DFT results

r²SCAN gives the (101) surface of Sr2PdIn2Sn4 in I4/mmm (22.7 Å film) an average nearest-neighbour interatomic distance of 2.904 angstrom, a film thickness (nucleus to nucleus) of 20.73 angstrom and a shortest interatomic distance of 2.656 angstrom.